Computed values

Within HSE06, Na3CoCr3O8 (R-3m) is found to have a calculated band-gap energy of 2.12 eV.
bixbyite-type O3Tl2 was studied in r2SCAN, where its calculated band-gap energy equals 0.00 eV. Experimentally, O3Tl2 (Ia-3) has a band gap of 1.4 eV.